First-principles data

r2SCAN gives tetragonal Tl2CdZnF6 (P4/mmm) (pressurized to 2 GPa) a volume per atom of 15.2 Å3/atom.
PET-OMAD-S (machine-learned potential) predicts that monoclinic Zr2HgI2Br2 (C2/m) has a volume per atom of 31.8 Å3/atom.
PBEsol gives Sn3SeTe2 (Immm) a volume per atom of 29.4 Å3/atom.
PBEsol gives trigonal SnPb5Te6 (P-31m) a volume per atom of 33.5 Å3/atom.